- Si(100)-(2×1) with one OH and one H on each dimer, all OH on the same side of the dimer row, etch step (*Si)2(*SiH)Si(OH) + HBr(g) → (*Si)2(*SiH)SiBr + H2O(g) (HBr replacing OH), 1.18 nm² slab cell: ωB97M-V//r2SCAN+rVV10 (remark: not checked against measurements; a proton is already shared or passed in the adsorbed state; the surface is metastable, as it has a lower form) energy of adsorption before the reaction step (negative if bound) -0.44 eV
- H-covered InN(000-1) surface, reaction Mg(C5H5)2(g) + H* → MgC5H5* + C5H6(g) (exchange with a surface group; the molecule's C atom bonds to the surface group's H atom, and the rest of the molecule stays on the surface) at a surface N atom, 3/4 ML H, 1.30 nm² supercell: rev-vdW-DF2//r2SCAN+rVV10 (remark: not checked against measurements) energy of adsorption before reaction, with negative values for bound states -0.94 eV, reaction energy from separated reactants to separated products 0.12 eV, E_rxn with the gaseous product still adsorbed, relative to the separated reactants 0.22 eV, desorption energy E_des (gaseous product) -0.10 eV
- clean (2×2)-reconstructed AlN(000-1) with aluminum adatoms, reaction GaCl3(g) → GaCl2* + Cl* (dissociative adsorption; GaCl2 goes to the N rest atom and Cl to the Al adatom) at an adatom and the nearest rest atom (bare Al and bare N), in-plane supercell area 1.00 nm²: r2SCAN+rVV10 (remark: not checked against measurements) energy of adsorption before reaction, with negative values for bound states -5.31 eV
- anatase TiO2(001) surface hydroxylated with 4.7 singly coordinated (terminal) OH per nm², reaction O-Ti(C5Me5)(OMe)2* + H2O → O-Ti(C5Me5)(OH)(OMe)* + MeOH (co-reactant's ligand exchange; following O-H* + Ti(C5Me5)(OMe)3 → O-Ti(C5Me5)(OMe)2* + MeOH; the grafted Ti is bonded to one O of the surface), in-plane supercell area 1.28 nm²: rev-vdW-DF2//r2SCAN+rVV10 (remark: not checked against measurements) energy of adsorption before reaction, with negative values for bound states -0.73 eV, reaction energy from separated reactants to separated products 0.08 eV, E_rxn with the gaseous product still adsorbed, relative to the separated reactants -0.06 eV, desorption energy E_des (gaseous product) 0.15 eV
- uncovered Al(111) surface, reaction InMe3 → InMe2* + Me* (dissociative adsorption), in-plane supercell area 1.10 nm²: r2SCAN+rVV10 (remark: not checked against measurements) energy of adsorption before reaction, with negative values for bound states -0.76 eV, reaction energy relative to the separated reactants -1.14 eV
- zinc-blende ZnS(110), with one H2S for each top Zn, a third of them split into SH and H, reaction S-H* + SiMe3(NMe2) → S-SiMe3* + HNMe2 (first ligand exchange), 1.22 nm² cell: rev-vdW-DF2//r2SCAN+rVV10 (remark: not checked against measurements; a more strongly bound state lies off this path; the reference surface relaxed to a lower form) energy of adsorption before reaction, with negative values for bound states -0.42 eV
- a-HfF4, ligand transfer F* + HBr → Br* + HF, which hands Br to a top Hf atom (originally bonded to 6 F), 1.39 nm² slab cell: rev-vdW-DF2//r2SCAN+rVV10 (remark: not checked against measurements; one site of one small amorphous model) energy of adsorption before the reaction step (negative if bound) -0.37 eV, reaction energy from the separated reactants to the separated products 0.22 eV, energy change from the separated reactants to the products as adsorbed, desorption not included -0.16 eV, desorption energy of the product molecule 0.38 eV
- Si0.5Ge0.5(100) surface whose Si–Ge dimers bear OH on the Si end and H on the Ge end, on alternate sides of the row, etch step (*GeH)(*Si)2Si(OH) + HCl(g) → (*GeH)(*Si)SiCl(OH) + *SiH (HCl breaking the Si-Si back bond), before the step the site Si has bonds of 1.66 (to O), 2.35 and 2.37 (to Si) and 2.47 Å (to Ge), 1.22 nm² slab cell: HSE06-D3(BJ)//r2SCAN+rVV10 (remark: not checked against measurements; one random arrangement of the alloy) energy of adsorption before the reaction step (negative if bound) -0.50 eV, reaction energy from the separated reactants to the product -0.59 eV
- NiCl2 surface with (10-14) orientation, ligand transfer Cl* + HBr → Br* + HCl, which hands Br to a top Ni atom (originally bonded to 5 Cl), 1.44 nm² slab cell: r2SCAN+rVV10 (remark: not checked against measurements) energy of adsorption before the reaction step (negative if bound) -0.40 eV, reaction energy from the separated reactants to the separated products -0.11 eV, energy change from the separated reactants to the products as adsorbed, desorption not included 0.82 eV
- (2×1) Ge(100) with one hydrogen atom chemisorbed on each atom of the surface dimers, etch step (*Ge)2(*GeH)Ge• + CCl4(g) → (*Ge)2(*GeH)GeCl + CCl3(g) (the dangling bond taking Cl from CCl4), A_cell = 1.28 nm²: HSE06-D3(BJ)//r2SCAN+rVV10 (remark: not checked against measurements) energy change on adsorption of the intact reactant (negative if bound) -0.39 eV, reaction energy from separated reactants to separated products -0.96 eV, energy of reaction from infinitely separated reactants to surface-bound products prior to desorption -1.24 eV, desorption energy E_des of the volatile product 0.28 eV
- wurtzite ZnO(10-10), hydroxylated with 3.0 nm⁻² terminal OH, 3.0 nm⁻² bridging OH and 3.0 nm⁻² H2O, reaction O-H* + ZnEt2 → O-ZnEt* + C2H6 (first ligand exchange), in-plane supercell area 1.34 nm²: r2SCAN+rVV10 (remark: not checked against measurements) energy of adsorption before reaction, with negative values for bound states -0.84 eV, reaction energy from separated reactants to separated products -1.60 eV, E(separated products, best site found) − E(separated reactants) -1.86 eV, E_rxn with the gaseous product still adsorbed, relative to the separated reactants -1.91 eV, desorption energy E_des (gaseous product) 0.31 eV
- a-SiO2 with F at an areal density of 4.1 × 10¹⁴ cm⁻², etch step (*O)2SiF2 + H2O(g) → (*O)SiF2(OH) + *OH (H2O breaking the Si-O back bond; once the site has reacted with 1 HF), Si site with initial bond lengths Si-F 1.56, 1.57 Å and Si-O 1.60, 1.60 Å, breaking the 1.60 Å bond, 1.45 nm² cell: HSE06-D3(BJ)//r2SCAN+rVV10 with a ωB97M-V cluster correction (remark: not checked against measurements; one patch of a glass that a learned potential made; one site of one small amorphous model; the surface is metastable, as it has a lower form) energy change on adsorption of the intact reactant (negative if bound) -0.43 eV, reaction energy from separated reactants to product -0.36 eV
- Cl-covered Ge(001)-2×1, reaction SiH2(g) + Cl* → SiH2Cl* (insertion in a surface bond) at a surface Sn atom next to Ge, 2.56 nm² cell: ωB97M-V//r2SCAN+rVV10 (remark: not checked against measurements; a structure isn't fully relaxed) energy of adsorption before reaction, with negative values for bound states -1.54 eV, reaction energy relative to the separated reactants -3.07 eV
- hydroxylated β-Ga2O3(010), with 5.8 terminal OH and 5.8 bridging OH per nm², reaction O-H* + SiCl4 → O-SiCl3* + HCl (first ligand exchange), 1.37 nm² cell: RPBE//r2SCAN+rVV10 (remark: not checked against measurements; includes a rearrangement of the surface; other bonds change too) energy change on reactant adsorption (adsorbed minus separated) 1.14 eV
- uncovered Cu(100) surface, reaction N2H4 → NHNH2* + H* (dissociative adsorption), in-plane supercell area 1.01 nm²: r2SCAN+rVV10 (remark: not checked against measurements) energy of adsorption before reaction, with negative values for bound states -1.22 eV, reaction energy relative to the separated reactants -1.26 eV
- chlorinated α-Al2O3(0001), with 5.1 terminal Cl and 5.1 bridging OH per nm², reaction O-H* + TiCl4 → O-TiCl3* + HCl (first ligand exchange), 1.37 nm² cell: HSE06-D3(BJ)//r2SCAN+rVV10 (remark: not checked against measurements) energy change on reactant adsorption (adsorbed minus separated) -0.38 eV, reaction energy from separated reactants to separated products 1.46 eV, reaction energy at the best site found, after byproduct desorption and relative to the separated reactants 1.01 eV, net energy change for adsorption plus surface reaction, starting from separated reactants and excluding product desorption 1.24 eV, desorption energy of the gaseous byproduct 0.21 eV
- hydroxylated Y2O3 (bixbyite) (111), 3.1 bridging OH/nm^2, reaction O-H* + Si2Cl6 → O-Si(SiCl3)Cl2* + HCl (first ligand exchange; SiCl3 = trichlorosilyl), in-plane supercell area 1.94 nm²: RPBE//r2SCAN+rVV10 (remark: not checked against measurements) energy of adsorption before reaction, with negative values for bound states -0.75 eV, E(separated products, best site found) − E(separated reactants) -0.22 eV
- clean (110) face of AlAs, reaction AsH2C(CH3)3(g) → AsH2* + C(CH3)3* (dissociative adsorption; AsH2 goes to the As atom and C(CH3)3 to the Al atom) at two bonded surface atoms (bare Al and bare As), in-plane supercell area 1.36 nm²: RPBE//r2SCAN+rVV10 (remark: not checked against measurements) energy of adsorption before reaction, with negative values for bound states -0.31 eV, reaction energy relative to the separated reactants 0.24 eV
- diamond (110) face with all other surface sites capped by H atoms, reaction C2H4(g) → C2H4* (addition to dangling bonds; one C atom bonds to the bare site) at a bare C atom, C-H at a neighbouring site, 1.07 nm² periodic surface cell: r2SCAN+rVV10 (remark: not checked against measurements) energy of adsorption before reaction, with negative values for bound states -0.22 eV, reaction energy relative to the separated reactants -0.06 eV
- uncovered Ta(110) surface, reaction BH3 → BH2* + H* (dissociative adsorption), in-plane supercell area 1.23 nm²: RPBE//r2SCAN+rVV10 (remark: not checked against measurements) energy of adsorption before reaction, with negative values for bound states -2.34 eV, reaction energy relative to the separated reactants -2.78 eV, reaction energy ΔE, separated reactants → product, at the most favorable site found -2.99 eV
- β-Si3N4(0001) surface with 6.0 OH/nm² and 6.0 NH/nm², reaction O-H* + AlMe3 → O-AlMe2* + CH4 (first ligand exchange), A_cell = 1.50 nm²: RPBE//r2SCAN+rVV10 (remark: not checked against measurements) energy change on reactant adsorption (adsorbed minus separated) -0.10 eV, reaction energy from separated reactants to separated products -1.52 eV, reaction energy at the best site found, after byproduct desorption and relative to the separated reactants -1.19 eV, net energy change for adsorption plus surface reaction, starting from separated reactants and excluding product desorption -1.38 eV, desorption energy of the gaseous byproduct -0.14 eV
- 3C-SiC(001)-2×1 with the rest of the surface covered by H, reaction SiCl2(g) → SiCl2* (addition to dangling bonds; one Si atom bonds to the bare site) at a bare Si atom, Si-H at a neighbouring site, 1.52 nm² periodic surface cell: HSE06-D3(BJ)//r2SCAN+rVV10 (remark: not checked against measurements) energy of adsorption before reaction, with negative values for bound states -0.65 eV, reaction energy relative to the separated reactants -2.08 eV
- fluorinated monoclinic ZrO2(-111), with 18.0 F per nm², ligand transfer F* + SiBr4 → Br* + SiFBr3, which hands Br to a top Zr atom (originally bonded to 5 F and 3 O), 1.33 nm² cell: rev-vdW-DF2//r2SCAN+rVV10 (remark: not checked against measurements; the starting site has a lower form; the surface is metastable, as it has a lower form) energy of adsorption before the reaction step (negative if bound) -0.39 eV, energy change from the separated reactants to the products as adsorbed, desorption not included 0.07 eV, overall reaction energy for the lowest-energy surface structure found, separated reactants to separated products -0.05 eV
- α-AlF3(01-12) at its fivefold-coordinated site, ligand transfer F* + Ga(NMe2)3 → NMe2* + GaF(NMe2)2, which hands NMe2 to a top Al atom (originally bonded to 5 F), 1.92 nm² slab cell: HSE06-D3(BJ)//r2SCAN+rVV10 (remark: not checked against measurements) energy of adsorption before the reaction step (negative if bound) -3.15 eV, energy change from the separated reactants to the products as adsorbed, desorption not included -2.17 eV, overall reaction energy for the lowest-energy surface structure found, separated reactants to separated products 0.54 eV